Computed values

## Na2TlBi (space group Fm-3m)
DFT (r2SCAN) results
calculated band-gap energy: 0.34 eV

## hexagonal BaAgAs (space group #194)
DD-RSH-CAM with spin-orbit coupling results
calculated band-gap energy: 0.57 eV

## triclinic Rb3SbBrCl5 (space group #1)
DD-RSH-CAM with spin-orbit coupling results
calculated band-gap energy: 5.45 eV

## orthorhombic BaP2N4 (space group #46)
DFT (PBE) results
calculated band-gap energy: 3.16 eV

## tetragonal CaNi12 (space group #139)
DFT (r2SCAN) results
calculated band-gap energy: 0.00 eV

## Mg3ZrAu4 (space group Im-3m)
DFT (r2SCAN) results
calculated band-gap energy: 0.00 eV

## trigonal K2LiAlF6 (space group #164)
DFT (r2SCAN) results
calculated band-gap energy: 8.66 eV

## orthorhombic TlAuSe2 (space group #47)
hybrid DFT (HSE06) results
calculated band-gap energy: 0.00 eV